harmonic transition-state theory on rev-vdW-DF2 run on reaction Co(iPr-amd)2* → Co(CH3CH(CH2)NC(CH3)NCH(CH3)CH3)(iPr-amd)* + H* on Co/Si-terminated CoSi(100) precovered with 2.6 CH3 per nm², 1.56 nm² cell, iPr-amd: N,N'-diisopropylacetamidinate (remark: this method missed its lab check on clean surfaces' barriers; may be too fast, as any rise to the separated fragments isn't counted) finished: log10 of the unblocked reaction probability per gas-surface encounter at 300 °C (no blocking by the layer) = 0.0
r2SCAN run on purple plague (Fm-3m), freestanding nanowire (growth direction [100], diameter 1.17 nm), 36-atom Al24Au12 repeat unit, axial transport at 300 K, atomic-sphere projection (remark: partly reconstructed from the ideal cut) finished: proportion of the total ballistic conductance G_bal on atoms with reduced coordination = 62.0 %
HSE06 on r2SCAN+rVV10 geometries run on antipolar Pbca-Hf0.5Zr0.5O2 with 12.5% of the host cations replaced by gadolinium and 3.12% of the oxygen sites left vacant to compensate, in-plane cell vectors of the polar phase's (111) plane scaled by -2% biaxial strain, own orientation of lowest energy, one special quasi-random Hf14Zr14Gd4O62 cell (remark: not checked against measurements; 4f levels left out) finished: theoretical band-gap energy (counting any defect levels) = 5.44 eV
r2SCAN+rVV10 run on hydroxylated (101) face of α-cristobalite SiO2 with 4.9 OH nm⁻² present as single silanols, band of the bend of OH bonded to Si (one mode per cell) at the reacting site after the step Hf-O-H* + Zr(NMe2)4 → Hf-O-Zr(NMe2)3* + HNMe2 (earlier: HfCl4 binds at O-H and loses Cl as HCl, then H2O replaces the grafted group's Cl with OH, releasing HCl (three times)), A_cell = 1.6 nm² (remark: not checked against measurements; the product may have lower forms) finished: absolute IR intensity A per cell (E-field perpendicular to the surface) = 8.2 km/mol
r2SCAN run on amorphous indium zinc oxide with an atomic In:Zn ratio of 1:2, O atom (bonded to 2 In and 2 Zn; 2.85 Å from the defect) at interstitial H (charge +1; as a hydroxyl; nearest metals Zn at 2.4 Å, Zn at 2.5 Å, In at 2.7 Å, In at 2.7 Å and Zn at 3.0 Å) (remark: such values missed their lab check; a learned potential made the glass) finished: ¹⁷O quadrupole coupling constant (C_Q) = 2.60 MHz, quadrupolar asymmetry parameter η_Q = 0.52
HSE06 run on monoclinic HfO2 (P21/c), interstitial H next to interstitial O, net spin 1 μB at charge -2 and 0 μB at charge -3, in a metastable form at charge -3 (remark: one charge is never the lowest (negative U); the pair isn't bound at some charges; such values missed their lab check) finished: Franck–Condon shift d_FC in charge state -2, from the geometry of charge state -3 = 2.66 eV
harmonic transition-state theory on RPBE//rev-vdW-DF2 run on CH2C(C)CH* → CH2CC* + CH* on the Al/Cu-terminated η2-CuAl(001) surface, indexed with b < c < a finished: log10 k_fwd (s⁻¹) at 200 °C = -2.6, log10 k_fwd (s⁻¹) at 300 °C = 0.2, log10 k_fwd (s⁻¹) at 400 °C = 2.1, common logarithm of the rate constant of the back reaction in s⁻¹ per site, at 300 °C and unit coverages = -1.5
r2SCAN+rVV10 run on La-substituted wurtzite Zn0.67Mg0.33O (cation-site fraction 4.17%) with compensating cation vacancies (cation-site fraction 2.08%), σ = 0, single SQS configuration, Zn29Mg16La2O48 finished: average Born effective charge of Zn perpendicular to the c axis = 2.02 e, average Born effective charge of Zn along the c axis = 2.05 e, average Born effective charge of Mg perpendicular to the c axis = 1.89 e, average Born effective charge of Mg along the c axis = 1.99 e, average Born effective charge of La perpendicular to the c axis = 3.82 e, average Born effective charge of La along the c axis = 4.04 e